The (110) facet of SnTe3 (space group P4/mmm, no. 123) (thickness t = 18.9 Å) was studied in DFT-LDA (remark: doubtful), where its γ_surf equals 0.3 J/m^2. The (010) facet of CrLaS3 (space group Pnma, no. 62) (thickness t = 3.8 Å) was studied in HSEsol, where its max. atomic spin moment ms equals 2.859 μB. Within HSE, the (11-20) facet of BaCaGa2Pt2 (space group P-3m1, no. 164) (thickness t = 8.8 Å) is found to have a work function of 3.0 eV. Within MACE-MPA-0 (machine-learned potential), a substitutional Si impurity at the Sb site in AlGa5P4Sb2 (space group Pmm2, no. 25) (1 of 8 replaced) is found to have a ΔE_sub of 0.3 eV. Within r²SCAN, the (100) facet of Au8Ga3Sn2 (space group C2/m, no. 12) (thickness t = 13.4 Å) is found to have a work function of 4.5 eV. Within EAM (force field), the (11-20) facet of Co3Ni2Pt (space group P3m1, no. 156) (thickness t = 7.7 Å) is found to have a γ_surf of 2.3 J/m^2. GeLa6Te5 (space group C2/m, no. 12) was studied in GGA-PBEsol, where its ΔEf equals -1.5 eV atom⁻¹. Within MACE-MPA-0 (machine-learned potential), AlCaGaZn2 (space group Imm2, no. 44) is found to have an atomic volume of 19 Å^3/atom. Within GGA-PBEsol, a neutral Sr interstitial in SrTa2O6 (space group P4/mmm) (36-atom cell) (remark: doubtful) is found to have a cell spin magnetic moment of 0.188 μB and a max. atomic spin moment ms of 0.011 μB. Within HSE, a neutral native As interstitial in As3GeIr4La2 (space group P-4m2, no. 115) (30-atom cell, μi = μi(pure element)) (remark: doubtful: it includes the strain energy of another functional's geometry) is found to have an E_f of 3.2 eV. A freestanding sheet of HfSe6TiV (space group Cm, no. 8) (thickness of 2 layers) was studied in r2SCAN+D3(BJ), where its average nearest-neighbour interatomic distance equals 2.550 Å, its thickness t measured between outermost atomic centres equals 9.370 Å and its average layer-to-layer distance equals 6.156 Å. A neutral Ga vacancy in Mg2Ga2S5 (space group P-3m1) (36-atom cell) was studied in r2SCAN+rVV10, where its cell spin magnetic moment equals 3 μB and its max. atomic spin moment ms equals 1.316 μB.